Simulation summary

a-In–Ga–Zn–O with cation ratio In:Ga:Zn = 1:4:1, Ga atom (neighbours O at 1.83, 1.83, 1.86 and 1.87 Å; nearest metal In at 2.97 Å; 3.98 Å from the defect) at an O vacancy holding one H (charge 0; as H on metal; the missing O was bonded to 1 In and 2 Ga; nearest metals Ga at 1.7 Å, In at 2.2 Å, Ga at 2.9 Å, Ga at 3.2 Å and Ga at 3.6 Å); r2SCAN (remark: a learned potential made the glass; it may ionize in a larger cell; this form is never the stable one in HSE06); s-orbital spin population in the atom's PAW sphere: 0.006 electrons; α minus β p-electron population in the atom's PAW sphere: 0.004 electrons; local d spin magnetization in the PAW sphere: 0.000 electrons